First-principles data

[HSE06 ΔSCF on r²SCAN+rVV10 geometries] amorphous SiO2 terminated with 2.1 OSiMe3 and 2.1 OH per nm², C atom (in C5H8O2; bonded to 2 C and O) of reacted acetylacetone (enol) (turned into C6H11O2 (with CH3 from the slab, on Si)), surface coverage 0.69 nm⁻² (remark: its lab check passed, but had no case like this; one small patch, and a learned potential made the glass; the surface is metastable, as it has a lower form; other products may be lower): core-level C 1s binding energy (from the vacuum level of the adsorbate-free surface, calibrated to one measured line) = 291.13 eV
[r²SCAN ΔSCF on r²SCAN+rVV10 geometries] amorphous HfO2 with 6.7 OH per nm², C atom (bonded to 3 H and N; one of 10 alike) of intact adsorbed Ta(NMe2)5, coverage 0.84 per nm² (remark: its lab check passed, but had no case like this; one small patch, and a learned potential made the glass; a bond of the surface opens): core-level C 1s binding energy (from the vacuum level of the adsorbate-free surface, calibrated to one measured line) = 290.00 eV